According to ωB97X-D3(BJ), gaseous TaFCl4⁺ (doublet, cation of: tetrachlorofluorotantalum) has a q_Hirshfeld(Ta) of 0.78 e, a q_Hirshfeld(F) of -0.14 e, a lowest Cl Hirshfeld atomic charge of 0.06 e, a most positive stockholder (Hirshfeld) charge of any Cl atom of 0.13 e, a Hirshfeld spin density on Ta of 0.01 and a Hirshfeld spin density on F of 0.00.
At the HSE06 on r²SCAN geometries level, an In atom (neighbours O at 2.07, 2.09, 2.10 and 2.18 Å; nearest metal Zn at 3.00 Å; 2.02 Å from the defect) at an O vacancy (charge +1; the missing O was bonded to 1 In, 1 Ga and 1 Zn; nearest metals Ga at 1.6 Å, In at 2.0 Å, Zn at 2.4 Å, Zn at 3.2 Å and Zn at 3.3 Å) in amorphous InGaZnO_x (In/Ga/Zn molar ratio 1/1/2) (remark: a learned potential made the glass; this form is never the stable one in HSE06) shows a s-orbital spin population in the atom's PAW sphere of 0.025 electrons, a p-electron spin moment of the atom within its PAW sphere of 0.022 electrons and a l = 2 spin population in the atom's PAW augmentation sphere of 0.012 electrons.
According to B2GP-PLYP-D3(BJ)//ωB97X-D3(BJ), the gas-phase dissociative ionization e⁻ + Ge(OH)(hfac) → Ge(hfac) + OH⁺ + 2 e⁻ (hfac: hexafluoroacetylacetonato) (remark: not checked against measurements) has a 0 K thermochemical threshold energy of 16.78 eV.
At the LDA + Kubo-Greenwood on PBEsol geometries level, amorphous W72Si18N10 (a-W72Si18N10) (melt-quenched, atoms at rest) (remark: the same calculation in r2SCAN missed its lab check on glasses; a learned potential made the glass) shows a ρ0 of 154 uOhm cm.
According to harmonic transition-state theory on r²SCAN+rVV10//rev-vdW-DF2, the reaction Me-amd* → CH3NC(CH3)NCH2* + H* on Al/Sc-terminated Al3Sc(111) (Me-amd: N,N'-dimethylacetamidinate) (remark: the same calculation in rev-vdW-DF2 missed its lab check on barriers) has a 200 °C forward rate constant, log10(k/s⁻¹) of 2.8, a 300 °C forward rate constant, log10(k/s⁻¹) of 4.6, a 400 °C forward rate constant, log10(k/s⁻¹) of 5.8 and a log₁₀(k_−1/s⁻¹), reverse step, per site with θ = 1 for each reacting adsorbate, T = 300 °C of 1.7.
According to CCSD(T)//ωB97X-D3(BJ), the electron-attachment-induced fragmentation of vapor-phase BeF2 into BeF⁻ and neutral F (remark: not checked against measurements) has a 0 K thermochemical threshold energy of 6.17 eV.
At the hybrid DFT (HSE06) level, Hf on In's site next to interstitial O in InGaZnO4 (P2/m) (Ga and Zn ordered in rows, charge +2, spin 1/2, on the In site with 6 O at a mean 2.19 Å, about Cs symmetry, nucleus: In with 6 O at 2.09 to 2.27 Å, 2.98 Å from the atom with the most spin, mean of 2 alike) (remark: the isotropic part lacks core polarization) shows a principal ¹¹⁵In hyperfine coupling constant of smallest magnitude of -28.8 MHz, an A(¹¹⁵In) principal value (second largest in magnitude) of -48.3 MHz and a ¹¹⁵In HFC tensor principal value of greatest magnitude of -50.4 MHz.
According to r²SCAN on HSE06 geometries, interstitial H neighboring interstitial H in A-lanthanum(III) oxide (charge -1, spin 1/2, about C2 symmetry, nucleus: H with 6 O at 2.46 to 2.47 Å and 6 La at 2.71 to 2.77 Å, part of the defect and with the most spin) (remark: this charge is never the stable one) has a ¹H Fermi contact coupling of 1143 MHz, an axial component b of the ¹H hyperfine tensor (with A∥ = a + 2b) of 2.34 MHz and a ∫(ρ↑ − ρ↓) dV over the atom's Voronoi cell of 0.621 electrons.
According to RPBE, Cl substituting for Ir at the metastable form of the coincidence interface of IrAl(110) with O-terminated α-quartz SiO2(0001) (one solute atom per 1.27 nm², matched at 10:6 surface cells, rotated by 0°, SiO2 strained by 1.4% and -0.6%) (remark: not checked against measurements; an idealized interface, with no sites tried inside the SiO2; the partner has distorted; the clean interface may be only metastable; the solute relaxes over 1 Å off that site) has an impurity segregation energy at the most favourable site with respect to a substitutional lattice site in bulk IrAl (negative = exothermic) of -5.17 eV.
According to ωB97M-V//r²SCAN+rVV10 with a CCSD(T) cluster correction, the etch step (*O)2Si(OH)2 + H2O(g) → (*O)Si(OH)3 + *OH (H2O breaking the Si-O back bond) on amorphous SiO2 with 4.1 OH per nm² (at a site where one Si atom starts bonded to O at 1.60, O at 1.63, O at 1.64, O at 1.64 Å, 1.45 nm² cell) (remark: r2SCAN+rVV10 missed its lab check on barriers; a higher saddle may lie on the way; one patch of a glass that a learned potential made; one site of one small amorphous model; the surface is metastable, as it has a lower form) has a forward activation barrier starting from the adsorbed reactant of 1.42 eV and an ETS − E_separated reactants of 0.85 eV.
At the HSE06 (relaxed in HSE06) level, interstitial H in amorphous In-Ga oxide (In:Ga = 1:5) (remark: a learned potential made the glass; not checked against measurements; the RPA puts such levels lower in energy) shows an intersite standard deviation of the (+1/-1) level position (hydride centres only in the -1 state) of 0.19 eV.
According to harmonic transition-state theory on rev-vdW-DF2, the surface reaction CHOH_ads → HCO_ads + H_ads on single-crystal Mo(110) (remark: this method missed its lab check on barriers) has a 200 °C forward rate constant, log10(k/s⁻¹) of 8.4, a 300 °C forward rate constant, log10(k/s⁻¹) of 9.3, a 400 °C forward rate constant, log10(k/s⁻¹) of 10.0 and a log₁₀(k_−1/s⁻¹), reverse step, per site with θ = 1 for each reacting adsorbate, T = 300 °C of -4.4.
At the transition-state theory on PBE0-D3(BJ) level, the gas-phase reaction Pt(Me-amd)2 + H2O → Pt(OH)(Me-amd) + HMe-amd (Me-amd: N,N'-dimethylacetamidinato) (remark: not checked against measurements; the saddle lies below the separated products; the barrier from the reactants' complex may be much higher) shows a log10 of the rate per molecule in s⁻¹ at a co-reactant partial pressure of 100 Pa and 200 °C of -7.4, a log10 of the rate per molecule in s⁻¹ at a co-reactant partial pressure of 100 Pa and 300 °C of -4.5 and a log10 of the rate per molecule in s⁻¹ at a co-reactant partial pressure of 100 Pa and 400 °C of -3.2.
At the DFT (LDA) level, polar orthorhombic (Pca21) HfO2 ((101) film at +1% biaxial strain, lowest unconstrained path found for polarization reversal in 32 formula units) (remark: not checked against measurements) shows a polarisation switching barrier of 64.2 meV per formula unit.
According to harmonic transition-state theory on optB88-vdW//rev-vdW-DF2, SiHN(CH3)2* → N(CH3)2* + SiH* on the Si-terminated (10-11) surface of hexagonal MoSi2 (remark: the same calculation in rev-vdW-DF2 missed its lab check on barriers) has a 200 °C forward rate constant, log10(k/s⁻¹) of 8.1, a 300 °C forward rate constant, log10(k/s⁻¹) of 9.0, a 400 °C forward rate constant, log10(k/s⁻¹) of 9.7 and a log₁₀(k_−1/s⁻¹), reverse step, per site with θ = 1 for each reacting adsorbate, T = 300 °C of 8.0.
At the ωB97X-D3(BJ) level, the transition state of the gas-phase reaction Si(CH3)2(N(CH3)2)2 + C6H5OH → Si(CH3)2(OC6H5)(N(CH3)2) + HN(CH3)2 (singlet path; second reactant: a molecular model of a phenolic hydroxyl; surface modeled: an oxidised carbon mask, or a resist) shows a breaking silicon–nitrogen bond distance of 1.91 Å, a Mayer bond order (MBO) of the Si–N bond being broken of 0.72, a breaking hydrogen–oxygen bond distance of 1.60 Å, a Mayer bond order (MBO) of the H–O bond being broken of 0.16, a bond-forming Si···O distance of 2.42 Å and a MBO(Si···O) for the bond being formed of 0.25.
At the ωB97M-V//ωB97X-D3(BJ) level, gaseous WCpH2 (name: (cyclopentadienyl)dihydridotungsten) (remark: a ground state's spin is unsure) shows an electronic energy of the doublet relative to the quartet of 0.11 eV.
At the DFT (r2SCAN) level, Mo3Si (Pm-3n) (remark: not checked against measurements) shows a Schottky formation energy per f.u. (isolated vacancies) of 9.11 eV, an antisite defect pair formation energy in the dilute limit, without binding energy of 3.85 eV and a Mo Frenkel pair formation energy for well-separated defects of 9.91 eV.
At the hybrid DFT (HSE06) level, an O vacancy with added N near the interface of amorphous HfO2 on amorphous In3GaZn2O8 (0.5 Å into the amorphous In3GaZn2O8 from interface 2) (remark: one site in one model) shows a spin-only total magnetic moment of the supercell, charge state +3 of 2 μB, a distance from the N atom to its nearest bonded neighbor, O, in the +3 charge state of 1.242 Å, an intrinsic atomic orbital charge, N atom, q = +3 of -0.24 e and a largest Hirshfeld-projected spin on any one atom, an N atom, charge state +3 of 0.99 μB.
According to ωB97M-V//ωB97X-D3(BJ), the gas-phase dissociation SiMe2(SiH3)⁺ → SiMe(SiH3) + CH3⁺ (remark: not checked against measurements) has a dissociation energy at 0 K of 6.10 eV.
At the r²SCAN+rVV10 level, the band of the symmetric Ge-H stretch of GeH2 bonded to Ge and Si (one mode per cell) at the reacting site after the step Ge2H6(g) → Ge2H5* + H* (at neighbouring atoms of two dimers in one row (bare Si and bare Si)) on clean, 2×1-reconstructed (001) face of silicon (2.4 nm² cell) (remark: not checked against measurements; this method's intensities are noisy on Si and Ge, and weak ones by twofold or more; the product may have lower forms) shows an infrared intensity per cell for polarization perpendicular to the surface of 19 km/mol.
At the optB88-vdW//rev-vdW-DF2 level, atomic Cl adsorbed on Si-terminated C54-TiSi2(111) (remark: the same calculation in rev-vdW-DF2 missed its lab check) shows an adsorbate binding energy (negative = attractive) of -3.25 eV and an E_form using HCl gas and H2 gas as references of -1.05 eV.
According to RPBE//rev-vdW-DF2, the decomposition SiCH3* ⟶ CH3* + Si* over Si-terminated CoSi2(111) (remark: not checked against measurements) has a reaction energy for separately adsorbed reactants and products of 0.55 eV.
At the PBEsol + Boltzmann transport with a constant mean free path level, LaGa6 intermetallic (P4/nbm, no. 125) (r2SCAN structure) (remark: the same calculation in r2SCAN missed its lab check; so anisotropic that a polycrystal's value can lie far from the mean) shows an effective carrier density derived from the magnitude of the averaged Hall coefficient at 295 K of 0.747 ×10²² cm⁻³ and a Hall mobility per nm of mean free path at 295 K of 3.10 cm²/Vs.